{"compound": "a free-standing (011) film of 8 cation layers cut from monoclinic (P21/c) HfO2", "system": "with 3 HCl taken up on each face per 37 Å² cell", "method": "r2SCAN+rVV10", "remark": "not checked against measurements; some molecules are loosely bound and turn easily; sensitive to the arrangement of H", "magnitude of the difference between its faces' vacuum levels [eV]": 0.00, "change in ionisation energy from the bare film (from the bulk band edge, mean of both faces) [eV]": 2.41}
{"compound": "slab model of the monoclinic ZrO₂ (-101) surface (P21/c, free-standing, 8 cation layers)", "system": "after adsorption of 3 HF per 35 Å² on each of the two surfaces", "method": "r2SCAN+rVV10", "remark": "not checked against measurements; sensitive to the arrangement of H", "magnitude of the difference between its faces' vacuum levels [eV]": 0.00, "change in ionisation energy from the bare film (from the bulk band edge, mean of both faces) [eV]": 1.30}
{"compound": "T-phase (P42/nmc) Hf₀.₅Zr₀.₅O₂ (112) film with 8 layers of metal ions and vacuum on both sides", "system": "indexed using lattice parameters 3.6, 3.6 and 5.2 Å, alternating planes of hafnium and zirconium, uptake of 5 H₂O per 37 Å² cell on each face", "method": "LDA on r2SCAN+rVV10 geometries", "remark": "not checked against measurements; the film left that phase as it relaxed, and what it became depends on the search; some molecules are loosely bound and turn easily; sensitive to the arrangement of H", "magnitude of the difference between its faces' vacuum levels [eV]": 0.01}